DFT results

GaZr4N4 [P4mm, #99] | DFT-r2SCAN | formation energy: -1.65 eV per atom